crystal, case, functional, remark, "log10 of the net rate per site in s⁻¹, ignoring competing reactions (150 °C)", "log10 of the net rate per site in s⁻¹, ignoring competing reactions (250 °C)", "log10 of the net rate per site in s⁻¹, ignoring competing reactions (350 °C)", "log10 of the net rate per site in s⁻¹, ignoring competing reactions (450 °C)"
amorphous SiO₂ with 4.1×10¹⁴ OH/cm², "reaction acetone → C3H6O* (in which the surface's O-Si bond parts), 1.45 nm² cell, gas at 10 Pa", transition-state theory on optB88-vdW//r²SCAN+rVV10, r2SCAN+rVV10 missed its lab check on sticking probabilities; one patch of a glass that a learned potential made; the slab has a lower form; with estimated vibrations, -13.4, -10.2, -8.9, -7.9